{"formula": "Ti2TaSn(331) slab", "sg": "#225", "xc": "DFT-r2SCAN", "work function Φ [eV]": 4.06}
{"formula": "NbB", "sg": "#166", "xc": "DFT-r2SCAN", "density [g/cc]": 7.26, "formation energy with respect to competing phases [meV per atom]": 196, "crystal binding energy relative to isolated atoms [eV/atom]": 6.97, "total density of states (TDOS) at E_F [per eV per atom]": 0.29, "measured": "NbB (Bf, orthorhombic, Cmcm): density 7.6 g/cm³"}
{"formula": "CrF5", "sg": "#57", "case": "bands: r2scan, kelvin: 600", "xc": "r2SCAN+DMFT on the frontier bands at 600 K, paramagnetic", "E_g from paramagnetic frontier-band DMFT [eV]": 5.0, "persistent local magnetic moment along one axis in the paramagnetic state (frontier-band DMFT) [Bohr magnetons]": 1}
{"formula": "Fe2Pt3", "sg": "Fdd2", "xc": "DFT-r2SCAN", "magnetic moment [Bohr magnetons per atom]": 1.54}
{"formula": "LaCu4Al", "sg": "#65", "xc": "DFT-r2SCAN", "ΔE_f [eV/atom]": -0.28}
{"formula": "Ga2GeTe", "sg": "#122", "xc": "DFT-r2SCAN", "average volume per atom [Å³ per atom]": 26.5}
{"formula": "cubic RuO4", "xc": "r2SCAN+rVV10", "ΔE_f [eV/atom]": -0.69, "measured": "RuO4 (phase not stated): formation enthalpy -239 kJ/mol"}
{"formula": "MnP-type IrSi", "sg": "#62", "xc": "DFT-r2SCAN", "density [g/cc]": 12.95, "formation energy with respect to competing phases [meV per atom]": -28, "crystal binding energy relative to isolated atoms [eV/atom]": 6.61, "total density of states (TDOS) at E_F [per eV per atom]": 0.35, "measured": "density 13.067 g/cm³ (MnP type, X-ray density)"}